| crystal | symmetry | theory | lattice parameter a [Å] | lattice parameter b [Å] | c [Å] | mass per unit volume [g cm⁻³] | mean nearest-neighbour distance [Å] | conventional-cell β [degrees] |
|---|---|---|---|---|---|---|---|---|
| Hf3SSe3Te2 | Cm | r2SCAN+D3(BJ) | 14.26 | 3.805 | 9.314 | 7.311 | 2.660 | 107.8 |